First-principles data

Ba2LaAcO4I2 (Amm2)
functional: DFT-HSE06
remark: doubtful: it includes the strain energy of another functional's geometry
ΔH_mix relative to BaAcO2I (I4mm) and BaLaO2I (I4mm): -1.105 meV per atom